Computed values

O vacancy next to 2 substitutional N on 2 neighboring O sites, near the interface of amorphous HfO2 on amorphous In3GaZn2O8, 0.1 Å into the amorphous HfO2 from interface 1; HSE06 (remark: one site in one model; a lower state of another sort isn't counted; a lower structure may be missing; involves a charge at which two N have bonded as N2 or its anion; the defect moves or rebonds away from this site; not checked against measurements); passivation reaction energy (negative if exothermic) exchanging atoms with N2 molecules and O2 molecules (Fermi level at mid-gap of amorphous In3GaZn2O8): 6.00 eV